Calculated properties

compound  space group  system  method  remark  result
ScHf4Ti  Amm2  (100) biaxial strain, ε = -1.2%  HSE  -  theoretical band gap 0.00 eV
Mg2Zr2Al  I4/mmm  -  HSE  -  density of states within about 0.2 eV of the Fermi level 0.546 states/eV per atom
Ti2Rh  I4/mmm  (001) biaxial strain, ε = -1.2%  LAK  doubtful: the average over energy may be far from the value at the Fermi level itself, and can even change the other way  density of states within about 0.2 eV of the Fermi level 0.423 states/eV per atom
CTe2  Pa-3  under 6 GPa pressure  rev-vdW-DF2  doubtful: the differences between the cells may be largely numerical noise or rounding  lowest optical phonon at the zone centre (negative if imaginary) 14.92 cm⁻¹